DFT results

## amorphous In-Ga-O with In:Ga = 1:2, O atom (bonded to 1 In and 2 Ga; 3.30 Å from the defect) at an O vacancy (charge 0; the missing O was bonded to 2 In and 1 Ga; nearest metals Ga at 1.6 Å, In at 1.7 Å, In at 2.7 Å, In at 2.9 Å and Ga at 3.4 Å)
DFT-r2SCAN results
remark: not checked against measurements; a learned potential made the glass; with the core hole its sign may differ
initial-state O 1s core-level shift (CLS) from the mean O binding energy in the defect-free film: 0.36 eV
initial-state contribution to the O 1s binding energy shift, referenced to the same atom with no defect present: 0.02 eV

## InGaZnO₄ in the amorphous phase, O atom (bonded to 1 In, 1 Ga and 2 Zn; 2.68 Å from the defect) at an O vacancy with one H 2.1 Å away (charge -1; as H on metal; the missing O was bonded to 1 Ga and 2 Zn; the metals nearest to the vacant site are Zn at 1.4 Å, Ga at 1.6 Å, Zn at 2.8 Å, Zn at 3.4 Å and Zn at 3.6 Å)
DFT-r2SCAN results
remark: not checked against measurements; a learned potential made the glass; metals trap two of the electrons, and in HSE06 such forms are almost never as stable as charge +1; without the cell's charged background, about 0.2 eV higher per unit of positive charge; with the core hole its sign may differ
initial-state O 1s core-level shift (CLS) from the mean O binding energy in the defect-free film: -0.27 eV
initial-state contribution to the O 1s binding energy shift, referenced to the same atom with no defect present: -0.46 eV

## amorphous mixed oxide of indium, gallium and zinc in the atomic proportions 3:1:2, O atom (bonded to 1 In and 4 Zn; 2.88 Å from the defect) at an O vacancy holding two H (charge 0; as two H on metals; the missing O was bonded to 2 In, 1 Ga and 1 Zn; nearest metals In at 2.0 Å, In at 2.2 Å, Ga at 2.3 Å, Zn at 2.8 Å and Ga at 3.3 Å)
DFT-r2SCAN results
remark: not checked against measurements; a learned potential made the glass; includes a lasting rearrangement of the glass; with the core hole its sign may differ
initial-state O 1s core-level shift (CLS) from the mean O binding energy in the defect-free film: 0.21 eV
initial-state contribution to the O 1s binding energy shift, referenced to the same atom with no defect present: 0.28 eV

## amorphous Ga-Zn oxide (Ga:Zn = 2:1), O atom (bonded to 2 Ga and 1 Zn; 3.92 Å from the defect) at interstitial H (charge -1; as a hydroxyl; nearest metals Ga at 2.5 Å, Zn at 2.5 Å, Zn at 2.5 Å, Zn at 2.6 Å and Ga at 2.7 Å)
DFT-r2SCAN results
remark: not checked against measurements; a learned potential made the glass; metals trap two of the electrons; includes a lasting rearrangement of the glass; without the cell's charged background, about 0.2 eV higher per unit of positive charge; with the core hole its sign may differ
initial-state O 1s core-level shift (CLS) from the mean O binding energy in the defect-free film: 0.26 eV
initial-state contribution to the O 1s binding energy shift, referenced to the same atom with no defect present: 0.05 eV

## amorphous In-Ga oxide (In:Ga = 2:1), O atom (bonded to 3 In; 2.94 Å from the defect) at an O vacancy holding one H (charge +1; as H on metal; the missing O was bonded to 2 In and 1 Ga; nearest metals Ga at 1.9 Å, In at 2.1 Å, In at 2.4 Å, Ga at 3.0 Å and In at 3.1 Å)
DFT-r2SCAN results
remark: not checked against measurements; a learned potential made the glass; without the cell's charged background, about 0.2 eV higher per unit of positive charge; with the core hole its sign may differ
initial-state O 1s core-level shift (CLS) from the mean O binding energy in the defect-free film: 0.00 eV
initial-state contribution to the O 1s binding energy shift, referenced to the same atom with no defect present: 0.30 eV

## amorphous mixed oxide of indium, gallium and zinc in the atomic proportions 1:1:4, O atom (bonded to 1 In, 1 Ga and 1 Zn; 2.75 Å from the defect) at interstitial H (charge -1; as H on metal; nearest metals Zn at 1.6 Å, Zn at 1.8 Å, Zn at 2.7 Å, Zn at 3.0 Å and Ga at 3.1 Å)
DFT-r2SCAN results
remark: not checked against measurements; a learned potential made the glass; usually not the lowest form at this charge; without the cell's charged background, about 0.2 eV higher per unit of positive charge; with the core hole its sign may differ
initial-state O 1s core-level shift (CLS) from the mean O binding energy in the defect-free film: 0.13 eV
initial-state contribution to the O 1s binding energy shift, referenced to the same atom with no defect present: -0.08 eV

## amorphous In-Zn-O with In:Zn = 5:1, O atom (bonded to 3 In and 1 Zn; to 4 In and 1 Zn without the defect; 3.41 Å from the defect) at interstitial H (charge -1; as a hydroxyl; nearest metals In at 2.6 Å, In at 2.7 Å, In at 2.7 Å, In at 3.0 Å and In at 3.1 Å)
DFT-r2SCAN results
remark: not checked against measurements; a learned potential made the glass; it may ionize in a larger cell; metals trap two of the electrons, and in HSE06 such forms are almost never as stable as charge +1; includes a lasting rearrangement of the glass; without the cell's charged background, about 0.2 eV higher per unit of positive charge; with the core hole its sign may differ
initial-state O 1s core-level shift (CLS) from the mean O binding energy in the defect-free film: 0.09 eV
initial-state contribution to the O 1s binding energy shift, referenced to the same atom with no defect present: -0.18 eV

## amorphous In-Zn-O with In:Zn = 1:2, O atom (bonded to 1 In and 3 Zn; 2.93 Å from the defect) at an O vacancy holding one H (charge +1; as H on metal; the missing O was bonded to 2 In and 1 Zn; nearest metals Zn at 1.8 Å, In at 2.0 Å, In at 2.3 Å, In at 3.2 Å and Zn at 3.5 Å)
DFT-r2SCAN results
remark: not checked against measurements; a learned potential made the glass; without the cell's charged background, about 0.2 eV higher per unit of positive charge; with the core hole its sign may differ
initial-state O 1s core-level shift (CLS) from the mean O binding energy in the defect-free film: -0.41 eV
initial-state contribution to the O 1s binding energy shift, referenced to the same atom with no defect present: 0.10 eV